Relaxed structures from a DFT study of an adlayer of dmap on Ni/Si-terminated NiSi(010) (axes b < a < c)

They can include metastable forms and reference structures, such as a clean host or a free molecule. Learned potentials proposed many of the starting structures, and made any amorphous part.

A slab (C5H12NNi60OSi60), relaxed in rev-vdW-DF2 with the first 48 atoms held:
139
Lattice="15.2252 0 0 -4.7476 11.3801 0 0 0 27.5" pbc="T T F"
Ni 6.304 1.151 6
Ni 13.917 1.151 6
Ni 0.941 2.584 6
Ni 8.554 2.584 6
Si 3.21 2.788 6
Si 10.822 2.788 6
Si -1.292 3.429 6
Si 6.32 3.429 6
Ni 2.184 4.944 6
Ni 9.797 4.944 6
Ni 4.434 6.378 6
Ni 12.046 6.378 6
Si -0.91 6.582 6
Si 6.702 6.582 6
Si 2.2 7.222 6
Si 9.813 7.222 6
Ni -1.936 8.738 6
Ni 5.677 8.738 6
Ni 0.314 10.171 6
Ni 7.926 10.171 6
Si 2.582 10.375 6
Si 10.195 10.375 6
Si -1.92 11.015 6
Si 5.693 11.015 6
Si 4.785 0.365 7.682
Si 12.397 0.365 7.682
Si 0.283 1.005 7.682
Si 7.895 1.005 7.682
Ni 2.552 1.209 7.682
Ni 10.164 1.209 7.682
Ni 4.801 2.643 7.682
Ni 12.414 2.643 7.682
Si 0.665 4.158 7.682
Si 8.277 4.158 7.682
Si 3.775 4.798 7.682
Si 11.388 4.798 7.682
Ni -1.569 5.003 7.682
Ni 6.044 5.003 7.682
Ni 0.681 6.436 7.682
Ni 8.294 6.436 7.682
Si 4.157 7.952 7.682
Si 11.77 7.952 7.682
Si -0.345 8.592 7.682
Si 7.268 8.592 7.682
Ni 1.924 8.796 7.682
Ni 9.537 8.796 7.682
Ni -3.439 10.229 7.682
Ni 4.174 10.229 7.682
Si 3.086 2.9 9.207
Si 6.448 3.314 9.213
Si 6.585 6.69 9.223
Si 9.931 7.117 9.219
Si 10.082 10.48 9.217
Si -1.808 10.902 9.211
Ni 6.377 1.05 9.406
Ni 13.838 1.197 9.379
Ni 8.614 2.505 9.389
Ni 0.84 2.63 9.365
Si 10.885 2.709 9.436
Si -1.381 3.481 9.435
Ni 9.852 4.859 9.367
Ni 2.097 4.996 9.396
Ni 12.102 6.303 9.386
Ni 4.335 6.432 9.397
Si -0.843 6.497 9.448
Si 2.111 7.277 9.436
Ni -1.889 8.644 9.364
Ni 5.59 8.782 9.404
Ni 0.368 10.095 9.39
Ni 7.839 10.214 9.364
Si 2.649 10.288 9.438
Si 5.609 11.061 9.433
Ni 2.552 1.199 10.653
Ni 4.789 2.659 10.651
Ni 6.067 4.985 10.668
Ni 8.284 6.45 10.678
Ni 9.558 8.781 10.678
Ni -3.457 10.241 10.677
Si 4.689 0.411 10.902
Si 0.314 0.939 10.932
Si 8.216 4.198 10.926
Si 3.825 4.72 10.916
Si 11.705 7.983 10.937
Si 7.323 8.531 10.929
Si 12.488 0.342 11.183
Si 7.881 1.027 11.219
Ni 10.184 1.141 11.249
Si 0.717 4.134 11.184
Si 11.353 4.862 11.192
Si 4.167 7.911 11.22
Si -0.373 8.634 11.172
Ni 1.931 8.743 11.243
Ni 12.352 2.647 11.255
Ni -1.56 4.936 11.261
Ni 0.625 6.445 11.296
Ni 4.11 10.219 11.29
Ni 5.975 1.379 12.503
Ni 1.228 2.285 12.538
Ni 4.683 6.069 12.525
Ni -2.243 8.993 12.54
Ni 14.134 0.871 12.638
Si 3.557 2.609 12.63
Ni 8.262 2.763 12.601
Si 6.124 3.723 12.618
Ni 2.397 4.649 12.592
Ni 9.468 5.193 12.56
Si 7.014 6.399 12.618
Ni 11.759 6.56 12.626
Si 9.623 7.534 12.633
Ni 5.876 8.448 12.594
Ni 8.228 9.859 12.56
Si 10.544 10.214 12.645
Ni -0.004 10.36 12.576
Si 6.025 10.679 12.628
Si -2.13 11.345 12.621
Si 10.484 3.045 12.671
Si -1.003 3.109 12.681
Si -1.243 6.837 12.685
Si 2.236 10.578 12.737
Si 2.413 6.915 12.781
O 2.006 7.571 14.27
H 4.311 9.094 14.416
H 9.227 0.231 14.657
H 7.701 1.161 14.786
N 2.713 10.43 14.77
C 8.239 0.268 15.139
H 4.532 6.677 15.088
C 3.531 9.234 15.187
H 0.771 9.646 15.16
H 5.661 0.046 15.251
C 2.775 7.928 15.412
C 1.409 10.477 15.491
C 3.748 6.836 15.847
H 3.205 5.89 15.981
H 4.038 9.497 16.131
H 8.361 0.307 16.233
H 2.037 8.07 16.221
H 1.586 10.413 16.577
H 4.231 7.103 16.799

A slab (C5H12NNi60OSi60), relaxed in rev-vdW-DF2 with the first 48 atoms held:
139
Lattice="15.2252 0 0 -4.7476 11.3801 0 0 0 27.5" pbc="T T F"
Ni 6.304 1.151 6
Ni 13.917 1.151 6
Ni 0.941 2.584 6
Ni 8.554 2.584 6
Si 3.21 2.788 6
Si 10.822 2.788 6
Si -1.292 3.429 6
Si 6.32 3.429 6
Ni 2.184 4.944 6
Ni 9.797 4.944 6
Ni 4.434 6.378 6
Ni 12.046 6.378 6
Si -0.91 6.582 6
Si 6.702 6.582 6
Si 2.2 7.222 6
Si 9.813 7.222 6
Ni -1.936 8.738 6
Ni 5.677 8.738 6
Ni 0.314 10.171 6
Ni 7.926 10.171 6
Si 2.582 10.375 6
Si 10.195 10.375 6
Si -1.92 11.015 6
Si 5.693 11.015 6
Si 4.785 0.365 7.682
Si 12.397 0.365 7.682
Si 0.283 1.005 7.682
Si 7.895 1.005 7.682
Ni 2.552 1.209 7.682
Ni 10.164 1.209 7.682
Ni 4.801 2.643 7.682
Ni 12.414 2.643 7.682
Si 0.665 4.158 7.682
Si 8.277 4.158 7.682
Si 3.775 4.798 7.682
Si 11.388 4.798 7.682
Ni -1.569 5.003 7.682
Ni 6.044 5.003 7.682
Ni 0.681 6.436 7.682
Ni 8.294 6.436 7.682
Si 4.157 7.952 7.682
Si 11.77 7.952 7.682
Si -0.345 8.592 7.682
Si 7.268 8.592 7.682
Ni 1.924 8.796 7.682
Ni 9.537 8.796 7.682
Ni -3.439 10.229 7.682
Ni 4.174 10.229 7.682
Ni 0.891 2.603 9.349
Si 3.148 2.843 9.28
Si 6.383 3.375 9.289
Si 6.645 6.624 9.296
Si 9.865 7.173 9.293
Si 10.14 10.423 9.286
Si -1.873 10.958 9.285
Ni 6.335 1.1 9.389
Ni 13.878 1.17 9.351
Ni 8.581 2.545 9.362
Si 10.848 2.758 9.386
Si -1.335 3.444 9.383
Ni 9.815 4.905 9.351
Ni 2.139 4.977 9.382
Ni 12.073 6.343 9.365
Ni 4.382 6.41 9.397
Si -0.869 6.54 9.414
Si 2.135 7.266 9.434
Ni -1.914 8.69 9.362
Ni 5.641 8.755 9.364
Ni 0.339 10.129 9.382
Ni 7.888 10.187 9.357
Si 2.605 10.321 9.405
Si 5.657 11.029 9.384
Ni 2.543 1.21 10.846
Ni 4.797 2.655 10.854
Ni 6.068 4.983 10.884
Ni 8.287 6.434 10.873
Ni 9.554 8.789 10.878
Ni -3.46 10.247 10.863
Si 4.711 0.4 10.959
Si 0.29 0.98 10.987
Si 8.256 4.169 10.991
Si 3.812 4.736 10.965
Si 11.723 7.971 10.983
Si 7.307 8.553 10.978
Si 12.46 0.378 11.089
Si 7.911 1.008 11.117
Ni 10.19 1.187 11.114
Ni 12.381 2.657 11.135
Si 0.666 4.151 11.094
Si 11.368 4.818 11.097
Ni -1.573 4.957 11.131
Si 4.15 7.983 11.105
Si -0.348 8.61 11.108
Ni 4.143 10.253 11.146
Ni 0.64 6.452 11.227
Ni 1.94 8.774 11.263
Ni 6.151 1.212 12.5
Ni 2.274 4.788 12.546
Ni 4.503 6.255 12.493
Ni -2.096 8.851 12.533
Ni 8.058 10.04 12.549
Ni 14.007 1.024 12.619
Ni 1.046 2.458 12.554
Ni 8.427 2.637 12.593
Si 6.285 3.497 12.647
Ni 9.658 5.019 12.574
Ni 11.857 6.445 12.597
Si 6.79 6.543 12.633
Si -1.164 6.726 12.636
Ni 5.764 8.612 12.563
Ni 0.14 10.269 12.551
Si 5.927 10.857 12.589
Si 3.337 2.73 12.658
Si 10.658 2.938 12.686
Si -1.126 3.271 12.698
Si 9.723 7.328 12.662
Si 10.338 10.356 12.669
Si -1.991 11.162 12.661
Si 2.342 7.051 12.778
Si 2.408 10.511 12.785
H 4.482 8.947 14.049
O 2.903 10.234 14.374
H -0.09 7.729 14.715
H 0.865 9.243 14.714
N 2.009 7.436 14.813
C 3.829 9.3 14.892
H 0.9 5.629 14.988
C 0.79 8.234 15.133
H 2.672 5.442 15.178
C 1.808 6.08 15.411
H 3.987 7.276 15.527
C 3.198 8.045 15.503
H 5.255 10.813 15.461
C 4.708 9.981 15.928
H 0.685 8.303 16.228
H 5.446 9.277 16.344
H 1.697 6.179 16.503
H 2.881 8.246 16.543
H 4.088 10.383 16.743

A slab (C5H12NNi60OSi60), relaxed in rev-vdW-DF2 with the first 48 atoms held:
139
Lattice="15.2252 0 0 -4.7476 11.3801 0 0 0 27.5" pbc="T T F"
Ni 6.304 1.151 6
Ni 13.917 1.151 6
Ni 0.941 2.584 6
Ni 8.554 2.584 6
Si 3.21 2.788 6
Si 10.822 2.788 6
Si -1.292 3.429 6
Si 6.32 3.429 6
Ni 2.184 4.944 6
Ni 9.797 4.944 6
Ni 4.434 6.378 6
Ni 12.046 6.378 6
Si -0.91 6.582 6
Si 6.702 6.582 6
Si 2.2 7.222 6
Si 9.813 7.222 6
Ni -1.936 8.738 6
Ni 5.677 8.738 6
Ni 0.314 10.171 6
Ni 7.926 10.171 6
Si 2.582 10.375 6
Si 10.195 10.375 6
Si -1.92 11.015 6
Si 5.693 11.015 6
Si 4.785 0.365 7.682
Si 12.397 0.365 7.682
Si 0.283 1.005 7.682
Si 7.895 1.005 7.682
Ni 2.552 1.209 7.682
Ni 10.164 1.209 7.682
Ni 4.801 2.643 7.682
Ni 12.414 2.643 7.682
Si 0.665 4.158 7.682
Si 8.277 4.158 7.682
Si 3.775 4.798 7.682
Si 11.388 4.798 7.682
Ni -1.569 5.003 7.682
Ni 6.044 5.003 7.682
Ni 0.681 6.436 7.682
Ni 8.294 6.436 7.682
Si 4.157 7.952 7.682
Si 11.77 7.952 7.682
Si -0.345 8.592 7.682
Si 7.268 8.592 7.682
Ni 1.924 8.796 7.682
Ni 9.537 8.796 7.682
Ni -3.439 10.229 7.682
Ni 4.174 10.229 7.682
Si 10.697 2.897 9.205
Si -1.165 3.319 9.207
Si -1.032 6.697 9.216
Si 2.316 7.112 9.215
Si 2.457 10.487 9.207
Si 5.814 10.891 9.21
Ni 13.975 1.059 9.369
Ni 6.216 1.203 9.385
Ni 1.002 2.511 9.376
Ni 8.452 2.628 9.363
Si 3.273 2.708 9.432
Ni 2.239 4.854 9.371
Ni 9.713 4.995 9.392
Ni 4.492 6.299 9.4
Ni 11.944 6.442 9.408
Si 6.77 6.487 9.448
Si 9.72 7.28 9.441
Ni 5.739 8.632 9.401
Ni -2.022 8.787 9.389
Ni 7.983 10.082 9.405
Ni 0.217 10.218 9.363
Si 10.253 10.288 9.433
Si -2.005 11.069 9.435
Si 6.228 3.496 9.458
Ni 10.167 1.189 10.645
Ni 12.404 2.656 10.643
Ni -1.542 4.987 10.656
Ni 0.664 6.453 10.67
Ni 1.932 8.788 10.662
Ni 4.151 10.245 10.655
Si 12.314 0.413 10.909
Si 7.927 0.932 10.923
Si 0.598 4.194 10.931
Si 11.444 4.715 10.903
Si 4.071 7.993 10.922
Si -0.305 8.535 10.928
Si 4.852 0.325 11.194
Si 0.267 1.118 11.182
Si 8.331 4.133 11.172
Si 3.753 4.858 11.195
Si 11.8 7.932 11.231
Si 7.225 8.595 11.22
Ni -3.502 10.239 11.248
Ni 2.568 1.141 11.261
Ni 4.73 2.64 11.256
Ni 6.066 4.949 11.33
Ni 8.243 6.438 11.264
Ni 9.536 8.722 11.297
Ni 13.565 1.438 12.535
Ni 8.843 2.277 12.523
Ni 1.865 5.207 12.541
Ni 12.316 6.053 12.516
Ni 5.335 8.979 12.526
Ni 6.519 0.85 12.627
Si 11.173 2.583 12.617
Ni 0.634 2.796 12.645
Si -1.496 3.777 12.639
Ni 10.023 4.629 12.585
Si -0.584 6.42 12.622
Ni 4.124 6.574 12.609
Si 1.99 7.553 12.633
Ni -1.732 8.462 12.615
Ni 0.601 9.854 12.563
Si 2.928 10.189 12.635
Ni 7.609 10.354 12.577
Si 9.819 10.69 12.56
Si 5.478 11.326 12.609
Si 2.864 3.052 12.675
Si 6.6 3.082 12.653
Si -1.629 10.695 12.688
Si 6.378 6.809 12.813
Si 10.066 6.879 12.757
H 8.108 4.984 14.01
O 7.033 6.717 14.364
H 8.204 8.626 14.693
N 9.856 7.278 14.812
H 9.824 9.393 14.818
C 7.829 5.646 14.858
H 11.773 8.183 14.968
H 11.772 6.403 15.126
C 9.192 8.566 15.161
H 6.141 4.419 15.405
C 11.233 7.324 15.389
H 9.827 5.287 15.52
C 9.134 6.144 15.493
C 7.044 4.835 15.877
H 7.645 3.996 16.26
H 9.085 8.627 16.257
H 8.954 6.472 16.532
H 11.163 7.426 16.485
H 6.736 5.474 16.719

A slab (C5H12NNi60OSi60), relaxed in rev-vdW-DF2 with the first 48 atoms held:
139
Lattice="15.2252 0 0 -4.7476 11.3801 0 0 0 27.5" pbc="T T F"
Ni 6.304 1.151 6
Ni 13.917 1.151 6
Ni 0.941 2.584 6
Ni 8.554 2.584 6
Si 3.21 2.788 6
Si 10.822 2.788 6
Si -1.292 3.429 6
Si 6.32 3.429 6
Ni 2.184 4.944 6
Ni 9.797 4.944 6
Ni 4.434 6.378 6
Ni 12.046 6.378 6
Si -0.91 6.582 6
Si 6.702 6.582 6
Si 2.2 7.222 6
Si 9.813 7.222 6
Ni -1.936 8.738 6
Ni 5.677 8.738 6
Ni 0.314 10.171 6
Ni 7.926 10.171 6
Si 2.582 10.375 6
Si 10.195 10.375 6
Si -1.92 11.015 6
Si 5.693 11.015 6
Si 4.785 0.365 7.682
Si 12.397 0.365 7.682
Si 0.283 1.005 7.682
Si 7.895 1.005 7.682
Ni 2.552 1.209 7.682
Ni 10.164 1.209 7.682
Ni 4.801 2.643 7.682
Ni 12.414 2.643 7.682
Si 0.665 4.158 7.682
Si 8.277 4.158 7.682
Si 3.775 4.798 7.682
Si 11.388 4.798 7.682
Ni -1.569 5.003 7.682
Ni 6.044 5.003 7.682
Ni 0.681 6.436 7.682
Ni 8.294 6.436 7.682
Si 4.157 7.952 7.682
Si 11.77 7.952 7.682
Si -0.345 8.592 7.682
Si 7.268 8.592 7.682
Ni 1.924 8.796 7.682
Ni 9.537 8.796 7.682
Ni -3.439 10.229 7.682
Ni 4.174 10.229 7.682
Si 10.697 2.897 9.205
Si -1.165 3.319 9.207
Si -1.032 6.697 9.216
Si 2.317 7.112 9.215
Si 2.457 10.487 9.207
Si 5.814 10.891 9.21
Ni 13.975 1.059 9.369
Ni 6.216 1.203 9.385
Ni 1.002 2.511 9.376
Ni 8.452 2.628 9.363
Si 3.273 2.708 9.432
Ni 2.239 4.853 9.371
Ni 9.713 4.995 9.392
Ni 4.492 6.298 9.4
Ni 11.944 6.442 9.408
Si 6.77 6.488 9.448
Si 9.72 7.28 9.441
Ni 5.739 8.632 9.401
Ni -2.022 8.787 9.389
Ni 7.983 10.082 9.405
Ni 0.217 10.217 9.364
Si 10.252 10.288 9.432
Si -2.005 11.069 9.435
Si 6.228 3.496 9.458
Ni 10.167 1.189 10.645
Ni 12.404 2.656 10.642
Ni -1.542 4.987 10.655
Ni 0.664 6.453 10.67
Ni 1.932 8.787 10.662
Ni 4.151 10.245 10.655
Si 12.314 0.413 10.909
Si 7.927 0.931 10.923
Si 0.597 4.194 10.931
Si 11.445 4.715 10.902
Si 4.071 7.992 10.922
Si -0.305 8.535 10.928
Si 4.852 0.325 11.194
Si 0.266 1.12 11.182
Si 8.329 4.132 11.171
Si 3.753 4.858 11.195
Si 11.801 7.932 11.231
Si 7.225 8.592 11.221
Ni -3.502 10.239 11.247
Ni 2.569 1.141 11.26
Ni 4.73 2.64 11.256
Ni 6.066 4.949 11.331
Ni 8.244 6.438 11.264
Ni 9.536 8.722 11.297
Ni 13.564 1.44 12.535
Ni 8.842 2.279 12.522
Ni 1.865 5.207 12.541
Ni 12.316 6.052 12.516
Ni 5.335 8.978 12.527
Ni 6.519 0.851 12.627
Si 11.172 2.583 12.617
Ni 0.632 2.797 12.646
Si -1.498 3.778 12.639
Ni 10.022 4.63 12.582
Si -0.584 6.419 12.622
Ni 4.124 6.573 12.61
Si 1.99 7.553 12.633
Ni -1.731 8.461 12.615
Ni 0.601 9.854 12.563
Si 2.928 10.19 12.635
Ni 7.611 10.352 12.575
Si 9.819 10.691 12.559
Si 5.479 11.325 12.608
Si 2.863 3.051 12.675
Si 6.599 3.083 12.656
Si -1.63 10.694 12.688
Si 6.378 6.807 12.815
Si 10.067 6.88 12.757
H 8.116 4.986 14.014
O 7.034 6.716 14.365
H 8.197 8.628 14.691
N 9.854 7.285 14.814
H 9.813 9.401 14.817
C 7.832 5.646 14.861
H 11.767 8.197 14.97
H 11.774 6.418 15.133
C 9.184 8.572 15.161
H 6.146 4.414 15.407
C 11.23 7.337 15.392
H 9.829 5.296 15.532
C 9.134 6.15 15.498
C 7.048 4.831 15.879
H 7.652 3.993 16.26
H 9.075 8.632 16.257
H 8.95 6.484 16.535
H 11.159 7.442 16.487
H 6.739 5.468 16.722

A slab (C5H12NNi60OSi60), relaxed in rev-vdW-DF2 with the first 48 atoms held:
139
Lattice="15.2252 0 0 -4.7476 11.3801 0 0 0 27.5" pbc="T T F"
Ni 6.304 1.151 6
Ni 13.917 1.151 6
Ni 0.941 2.584 6
Ni 8.554 2.584 6
Si 3.21 2.788 6
Si 10.822 2.788 6
Si -1.292 3.429 6
Si 6.32 3.429 6
Ni 2.184 4.944 6
Ni 9.797 4.944 6
Ni 4.434 6.378 6
Ni 12.046 6.378 6
Si -0.91 6.582 6
Si 6.702 6.582 6
Si 2.2 7.222 6
Si 9.813 7.222 6
Ni -1.936 8.738 6
Ni 5.677 8.738 6
Ni 0.314 10.171 6
Ni 7.926 10.171 6
Si 2.582 10.375 6
Si 10.195 10.375 6
Si -1.92 11.015 6
Si 5.693 11.015 6
Si 4.785 0.365 7.682
Si 12.397 0.365 7.682
Si 0.283 1.005 7.682
Si 7.895 1.005 7.682
Ni 2.552 1.209 7.682
Ni 10.164 1.209 7.682
Ni 4.801 2.643 7.682
Ni 12.414 2.643 7.682
Si 0.665 4.158 7.682
Si 8.277 4.158 7.682
Si 3.775 4.798 7.682
Si 11.388 4.798 7.682
Ni -1.569 5.003 7.682
Ni 6.044 5.003 7.682
Ni 0.681 6.436 7.682
Ni 8.294 6.436 7.682
Si 4.157 7.952 7.682
Si 11.77 7.952 7.682
Si -0.345 8.592 7.682
Si 7.268 8.592 7.682
Ni 1.924 8.796 7.682
Ni 9.537 8.796 7.682
Ni -3.439 10.229 7.682
Ni 4.174 10.229 7.682
Si 3.096 2.897 9.225
Si 6.435 3.326 9.222
Si 6.59 6.685 9.219
Si 9.924 7.11 9.212
Si 10.073 10.484 9.208
Si -1.794 10.902 9.216
Ni 6.359 1.067 9.368
Ni 13.831 1.201 9.396
Ni 8.608 2.511 9.384
Ni 0.845 2.637 9.397
Si 10.889 2.705 9.448
Si -1.379 3.48 9.43
Ni 9.843 4.852 9.364
Ni 2.099 4.989 9.402
Ni 12.1 6.303 9.387
Ni 4.347 6.42 9.364
Si -0.843 6.497 9.437
Si 2.116 7.267 9.433
Ni -1.864 8.638 9.407
Ni 5.599 8.784 9.378
Ni 0.373 10.093 9.391
Ni 7.827 10.217 9.365
Si 2.643 10.297 9.435
Si 5.606 11.067 9.434
Ni 2.573 1.193 10.67
Ni 4.791 2.659 10.688
Ni 6.065 4.988 10.685
Ni 8.276 6.447 10.68
Ni 9.538 8.785 10.658
Ni -3.451 10.244 10.656
Si 4.722 0.407 10.926
Si 0.331 0.924 10.918
Si 8.213 4.189 10.938
Si 3.828 4.74 10.933
Si 11.677 7.995 10.906
Si 7.3 8.527 10.933
Si 12.453 0.342 11.184
Si 7.863 1.07 11.19
Si 0.679 4.12 11.215
Si 11.36 4.845 11.171
Ni -1.563 4.952 11.221
Si 4.246 7.93 11.18
Si -0.362 8.61 11.22
Ni 1.942 8.73 11.248
Ni 10.175 1.145 11.259
Ni 12.357 2.654 11.296
Ni 0.617 6.426 11.292
Ni 4.113 10.235 11.252
Ni 1.192 2.274 12.525
Ni 9.494 5.196 12.541
Ni -2.264 8.962 12.509
Ni 8.21 9.875 12.538
Ni 14.131 0.856 12.601
Ni 5.982 1.395 12.559
Si 3.514 2.613 12.627
Ni 8.271 2.766 12.626
Si 6.135 3.736 12.636
Ni 2.379 4.661 12.597
Ni 4.73 6.073 12.56
Si 7.046 6.423 12.644
Ni 11.732 6.567 12.583
Si 2.53 6.893 12.63
Si 9.603 7.547 12.623
Ni 5.891 8.462 12.636
Si 10.539 10.194 12.633
Ni 0.026 10.348 12.596
Si -2.114 11.309 12.618
Si 10.496 3.044 12.69
Si -1.252 6.774 12.746
Si 2.247 10.631 12.668
Si 5.981 10.7 12.68
Si -1.073 3.123 12.756
O -1.397 3.858 14.232
H 0.962 5.515 14.48
H 0.891 7.933 14.671
N -0.782 6.621 14.79
H -0.697 8.744 14.829
H 0.437 3.412 15.089
C 0.127 5.495 15.202
H 12.579 5.686 15.19
H -2.662 7.479 15.237
C -0.09 7.89 15.164
C -0.444 4.068 15.268
C -2.091 6.579 15.501
H 0.544 5.751 16.192
H 0.042 7.925 16.258
H 13.927 2.583 16.564
C -1.06 3.655 16.6
H -1.914 6.561 16.589
H 13.237 4.199 16.818
H -0.349 3.822 17.422

A slab (C10H24N2Ni60O2Si60), relaxed in rev-vdW-DF2 with the first 48 atoms held:
158
Lattice="15.2252 0 0 -4.7476 11.3801 0 0 0 27.5" pbc="T T F"
Ni 6.304 1.151 6
Ni 13.917 1.151 6
Ni 0.941 2.584 6
Ni 8.554 2.584 6
Si 3.21 2.788 6
Si 10.822 2.788 6
Si -1.292 3.429 6
Si 6.32 3.429 6
Ni 2.184 4.944 6
Ni 9.797 4.944 6
Ni 4.434 6.378 6
Ni 12.046 6.378 6
Si -0.91 6.582 6
Si 6.702 6.582 6
Si 2.2 7.222 6
Si 9.813 7.222 6
Ni -1.936 8.738 6
Ni 5.677 8.738 6
Ni 0.314 10.171 6
Ni 7.926 10.171 6
Si 2.582 10.375 6
Si 10.195 10.375 6
Si -1.92 11.015 6
Si 5.693 11.015 6
Si 4.785 0.365 7.682
Si 12.397 0.365 7.682
Si 0.283 1.005 7.682
Si 7.895 1.005 7.682
Ni 2.552 1.209 7.682
Ni 10.164 1.209 7.682
Ni 4.801 2.643 7.682
Ni 12.414 2.643 7.682
Si 0.665 4.158 7.682
Si 8.277 4.158 7.682
Si 3.775 4.798 7.682
Si 11.388 4.798 7.682
Ni -1.569 5.003 7.682
Ni 6.044 5.003 7.682
Ni 0.681 6.436 7.682
Ni 8.294 6.436 7.682
Si 4.157 7.952 7.682
Si 11.77 7.952 7.682
Si -0.345 8.592 7.682
Si 7.268 8.592 7.682
Ni 1.924 8.796 7.682
Ni 9.537 8.796 7.682
Ni -3.439 10.229 7.682
Ni 4.174 10.229 7.682
Si 3.079 2.907 9.209
Si 6.447 3.305 9.209
Si 6.574 6.69 9.199
Si 9.941 7.099 9.192
Si 10.057 10.499 9.198
Si -1.79 10.895 9.204
Ni 6.371 1.048 9.402
Ni 13.819 1.211 9.401
Ni 8.616 2.493 9.401
Ni 0.833 2.646 9.398
Si -1.387 3.491 9.44
Ni 9.849 4.843 9.355
Ni 2.089 4.998 9.401
Ni 12.112 6.296 9.389
Ni 4.336 6.418 9.358
Si -0.835 6.493 9.439
Si 2.111 7.282 9.45
Ni -1.861 8.632 9.405
Ni 5.591 8.79 9.386
Ni 0.378 10.086 9.401
Ni 7.809 10.238 9.406
Si 2.648 10.285 9.433
Si 5.596 11.079 9.438
Si 10.893 2.699 9.45
Ni 2.568 1.198 10.643
Ni 6.06 4.98 10.648
Ni 8.281 6.44 10.629
Ni 9.545 8.783 10.619
Ni -3.457 10.249 10.63
Ni 4.784 2.661 10.65
Si 4.7 0.411 10.912
Si 0.333 0.931 10.903
Si 8.209 4.195 10.915
Si 3.823 4.733 10.917
Si 11.672 7.999 10.891
Si 7.316 8.499 10.898
Si 12.416 0.359 11.224
Si 7.855 1.024 11.229
Si 0.685 4.121 11.232
Si 11.36 4.869 11.171
Si 4.234 7.93 11.174
Si -0.349 8.618 11.22
Ni 4.125 10.232 11.229
Ni 10.161 1.144 11.299
Ni 12.356 2.665 11.297
Ni -1.558 4.952 11.254
Ni 0.621 6.431 11.294
Ni 1.956 8.737 11.298
Ni 5.958 1.389 12.532
Ni 1.204 2.262 12.525
Ni 9.455 5.237 12.532
Ni 4.748 6.066 12.534
Ni -2.268 8.984 12.484
Ni 8.201 9.859 12.49
Ni 14.135 0.858 12.58
Si 3.535 2.601 12.611
Ni 8.255 2.772 12.599
Si 10.469 3.095 12.645
Si 6.117 3.732 12.609
Ni 2.399 4.655 12.599
Si 7.073 6.376 12.614
Ni 11.714 6.589 12.583
Si 2.539 6.889 12.649
Si 9.59 7.582 12.615
Ni 5.917 8.421 12.597
Si 10.532 10.191 12.603
Ni 0 10.366 12.59
Si -2.141 11.33 12.613
Si -1.266 6.798 12.723
Si 5.929 10.676 12.735
Si -1.072 3.123 12.782
Si 2.258 10.573 12.754
O 2.999 10.299 14.248
O -1.493 3.747 14.292
H 0.802 5.301 14.388
H 9.227 1.401 14.453
H 11.643 1.551 14.659
H 0.988 7.826 14.651
H 12.588 0.038 14.818
N -0.782 6.647 14.765
H -0.538 8.756 14.78
N 5.735 11.148 14.789
H 7.183 0.725 15.095
H 1.042 2.892 15.104
C 0 7.863 15.133
C 9.281 0.578 15.187
C 11.686 0.571 15.156
C 0.034 5.446 15.17
H 12.503 5.863 15.155
H -2.58 7.643 15.243
H 4.965 9.212 15.188
H 6.75 9.354 15.247
C 3.156 11.274 15.268
C -0.719 4.141 15.416
C -2.084 6.694 15.486
C 5.802 9.846 15.506
C 0.264 3.063 15.867
H -0.272 2.116 16.022
H 0.558 5.709 16.106
H 9.498 1.034 16.171
H -1.452 4.296 16.229
H 0.123 7.9 16.229
H 11.713 0.709 16.25
H -1.908 6.632 16.573
H 5.761 10.024 16.593
H 1.746 10.345 16.597
C 2.806 10.637 16.61
H 0.753 3.35 16.811
H 3.404 9.738 16.811
H 2.952 11.353 17.433
